Simulation summary

Within HSE06 on r2SCAN+rVV10 geometries, an isolated slab with 6 metal-atom layers built from bulk P21/c Hf₀.₅Zr₀.₅O₂ in the (010) orientation (alternating Hf/Zr layers, 2 substitution(s) of 2 F for one O per 27 Å² cell on each side) (remark: not checked against measurements; the k-mesh can miss a band edge) is found to have a bulk-based electron affinity of the surface with the higher vacuum level of 4.54 eV and a bulk-referenced electron affinity (lower-vacuum-level side) of 3.63 eV. Within r2SCAN+rVV10, free-standing Al₂O₃(001) (θ parent phase, C2/m, thickness of 6 cation layers) (hkl for a 11.8 × 2.9 × 5.6 Å cell, adsorbate-free, in-plane cell optimized, areas quoted as cleaved) (remark: not checked against measurements; the k-mesh can miss a band edge) is found to have an E_vac − E_CBM(bulk) averaged over both faces of 4.63 eV.